First-principles data

Rh2SnAs (P21/m) / DFT-r2SCAN / mean Bader charge on rhodium atoms: -0.37 e / mean Bader charge on tin atoms: 0.61 e / mean Bader charge on arsenic atoms: 0.13 e
Na2BaGeTe4 (I-42m) / r²SCAN+rVV10 / mean Bader charge on sodium atoms: 0.85 e / mean Bader charge on barium atoms: 1.38 e / mean Bader charge on germanium atoms: 0.44 e / mean Bader charge on tellurium atoms: -0.88 e
triclinic C14H11Cl3N4O2 (P-1) / r²SCAN+rVV10 / mean Bader charge on carbon atoms: 0.51 e / mean Bader charge on hydrogen atoms: 0.09 e / mean Bader charge on oxygen atoms: -1.23 e / mean Bader charge on nitrogen atoms: -1.26 e / mean Bader charge on chlorine atoms: -0.22 e
Ni5Zn6 (Immm) / DFT-r2SCAN / mean Bader charge on nickel atoms: -0.27 e / mean Bader charge on zinc atoms: 0.23 e
cubic Ba2ZrIrO6 (Fm-3m) / DFT-r2SCAN / mean Bader charge on barium atoms: 1.58 e / mean Bader charge on zirconium atoms: 2.57 e / mean Bader charge on iridium atoms: 1.78 e / mean Bader charge on oxygen atoms: -1.25 e
monoclinic strontium tellurite (SrTeO3) (P21/c) / DFT-r2SCAN / mean Bader charge on strontium atoms: 1.66 e / mean Bader charge on tellurium atoms: 2.25 e / mean Bader charge on oxygen atoms: -1.30 e
tetragonal Mg2NiCu4Zn (P4/mmm) / DFT-r2SCAN / mean Bader charge on magnesium atoms: 1.59 e / mean Bader charge on nickel atoms: -0.54 e / mean Bader charge on copper atoms: -0.58 e / mean Bader charge on zinc atoms: -0.32 e
tetragonal Y2Ni2B2CN (P4mm) / DFT-r2SCAN / mean Bader charge on yttrium atoms: 1.89 e / mean Bader charge on nickel atoms: -0.18 e / mean Bader charge on boron atoms: 0.50 e / mean Bader charge on carbon atoms: -2.30 e / mean Bader charge on nitrogen atoms: -2.11 e
tetragonal TlBr2 (I41/a) / r²SCAN+rVV10 / mean Bader charge on thallium atoms: 0.92 e / mean Bader charge on bromine atoms: -0.46 e
monoclinic Np(SO4)2 (C2/m) / r²SCAN+U / mean Bader charge on neptunium atoms: 2.74 e / mean Bader charge on sulfur atoms: 4.08 e / mean Bader charge on oxygen atoms: -1.36 e
tetragonal Ti2CoB2 (P4/mbm) / DFT-r2SCAN / mean Bader charge on titanium atoms: 1.50 e / mean Bader charge on cobalt atoms: -0.46 e / mean Bader charge on boron atoms: -1.27 e
rhombohedral In2Nb6VCl18 (R-3) / r²SCAN+U / mean Bader charge on indium atoms: 0.86 e / mean Bader charge on niobium atoms: 1.39 e / mean Bader charge on vanadium atoms: 1.48 e / mean Bader charge on chlorine atoms: -0.64 e